{"compound": "a-SiO2 surface at a coverage of 4.1 OH/nm²", "system": "band of the symmetric C-H stretch of CH3 bonded to O (2 modes per cell) at the reacting site after the step O-H* + SiPh(OMe)3 → O-SiPh(OMe)2* + MeOH, simulation cell of 1.5 nm²", "method": "DFT (PBEsol)", "remark": "not checked against measurements; one small patch, and a learned potential made the glass; the product may have lower forms", "surface-normal component of the infrared intensity per cell [km/mol]": 25}
{"compound": "Si(100)-(2×1), with one H on each dimer atom", "system": "band of the Si-H stretch of SiH bonded to three Si (one mode per cell) at the reacting site before the step Si-H* + SiMe3(NMe2) → Si-SiMe3* + HNMe2, 1.2 nm² cell", "method": "rev-vdW-DF2", "remark": "not checked against measurements", "surface-normal component of the infrared intensity per cell [km/mol]": 17}